Crystal  Space group  System  measured  Method  Formation energy [eV per atom]
Ca<sub>3</sub>Cu<sub>11</sub>  Immm  -  -  r²SCAN+rVV10  -0.03
Rb<sub>2</sub>O<sub>2</sub>  Immm  spin-paired calculation  Rb2O2 (Immm): formation enthalpy = -472 kJ/mol, or -1.22 eV/atom (298 K)  r²SCAN+U  -1.20